DFT results

According to PW6B95-D3(BJ)//ωB97X-D3(BJ), the gas-phase Al(CH<sub>3</sub>)<sub>2</sub>Cl···Al(C<sub>2</sub>H<sub>5</sub>)<sub>3</sub> adduct formed prior to ligand exchange to Al(C<sub>2</sub>H<sub>5</sub>)(CH<sub>3</sub>)<sub>2</sub> and Al(C<sub>2</sub>H<sub>5</sub>)<sub>2</sub>Cl (in the singlet electronic state) (remark: not checked against measurements) has a H − H(separated reactants) at 298 K of -96.2 kJ/mol.
At the r²SCAN-D4//ωB97X-D3(BJ) level, an intermediate complex in the ligand exchange TaBr<sub>5</sub> + AlH(CH<sub>3</sub>)<sub>2</sub> → TaHBr<sub>4</sub> + Al(CH<sub>3</sub>)<sub>2</sub>Br in the gas phase (S = 0, new bonds formed and old bonds not yet broken) (remark: not checked against measurements) shows a H − H(separated reactants) at 298 K of -134.6 kJ/mol.
At the r²SCAN-D4//ωB97X-D3(BJ) level, the reactant complex of the gas-phase protolysis MoO2Br2 + (CH3)2NNH2 → MoO2(CH3N(CH3)NH)Br + HBr (in the singlet electronic state) (remark: not checked against measurements) shows a H − H(separated reactants) at 298 K of -82.0 kJ/mol.
According to ωB97M-V//ωB97X-D3(BJ), the reactant complex of the gas-phase oxidative addition CuCp + Si2H6 → Cu(SiH3)2Cp (singlet) (remark: not checked against measurements) has a H − H(separated reactants) at 298 K of -107.1 kJ/mol.
At the PBE0-D3(BJ)//ωB97X-D3(BJ) level, the gas-phase WOCl<sub>4</sub> + CH<sub>3</sub> abstraction product complex before separation into WOCl<sub>3</sub> and CH<sub>3</sub>Cl (in the doublet electronic state) (remark: not checked against measurements; strong spin-orbit coupling is left out) shows a H − H(separated reactants) at 298 K of -117.9 kJ/mol.
According to ωB97M-V//ωB97X-D3(BJ), the product complex of the gas-phase ligand exchange Nb((CH3)3CN)(N(CH3)2)3 + AlCl3 → Nb((CH3)3CN)(N(CH3)2)2Cl + Al(N(CH3)2)Cl2 (singlet) (remark: not checked against measurements) has a H − H(separated reactants) at 298 K of -263.2 kJ/mol.
At the PBE0-D3(BJ)//ωB97X-D3(BJ) level, the gas-phase MoBr<sub>4</sub>···SiH<sub>2</sub>Cl<sub>2</sub> adduct formed prior to ligand exchange to MoBr<sub>3</sub>Cl and SiH<sub>2</sub>BrCl (spin triplet) (remark: not checked against measurements) shows a H − H(separated reactants) at 298 K of -10.2 kJ/mol.
According to PW6B95-D3(BJ)//ωB97X-D3(BJ), the pre-reaction complex of the gas-phase insertion ZnCl<sub>2</sub> + SiCl<sub>2</sub> → Zn(SiCl<sub>3</sub>)Cl (in the singlet electronic state) (remark: not checked against measurements) has a H − H(separated reactants) at 298 K of -85.9 kJ/mol.